According to r2SCAN, rhombohedral GaPtNi₄Mn₄ [R3̄m, #166] has a formation energy of -0.38 eV atom⁻¹. At the r2SCAN level, NaMnGe [P4/nmm] shows a formation energy of -0.18 eV atom⁻¹. According to r2SCAN, cubic InPtNd₂ [Fm3̄m, #225] has a formation energy of -0.74 eV atom⁻¹. At the r2SCAN+rVV10 level, rhombohedral GdH₂Br [R3̄m, #166] shows a formation energy of -1.24 eV atom⁻¹. According to PBE, cubic Ti₇Sb [Im3̄m, #229] has a formation energy of -0.10 eV atom⁻¹. According to r2SCAN, orthorhombic CoVB [Pnma, #62] has a formation energy of -0.51 eV atom⁻¹. At the r2SCAN level, hexagonal Zn₄KSbO₇ [P6₃mc, #186] shows a formation energy of -1.70 eV atom⁻¹. At the r2SCAN+rVV10 level, orthorhombic HgIBr (mercury(II) bromide iodide) [P2₁2₁2₁, #19] shows a formation energy of -0.42 eV atom⁻¹.